Simulation summary

crystal  case  theory  remark  segregation energy from the ninth atomic layer to the top atomic layer (negative if favourable) [eV]  segregation energy from the ninth atomic layer to the second atomic layer (negative if favourable) [eV]  segregation energy from the ninth atomic layer to the third atomic layer (between the dimer rows) (negative if favourable) [eV]  segregation energy from the ninth atomic layer to the third atomic layer (under a dimer row) (negative if favourable) [eV]  segregation energy from the ninth atomic layer to the fourth atomic layer (between the dimer rows) (negative if favourable) [eV]  segregation energy from the ninth atomic layer to the fourth atomic layer (under a dimer row) (negative if favourable) [eV]
clean Si(001)-(2×1) surface  neutral Ge atom on Si's site, 2.36 nm² simulation cell  r2SCAN+rVV10  this method missed its lab check  -0.34  -0.01  -0.04  0.03  -0.04  0.02
H-terminated Si(001)-(2×1) slab with both in-plane lattice constants changed by −1.5%  neutral Sn atom on Si's site, computational cell spanning 2.29 nm^2  HSE06-D3(BJ)//r2SCAN+rVV10  r2SCAN+rVV10 missed its lab check  -0.14  -0.13  -0.23  0.09  -0.18  0.18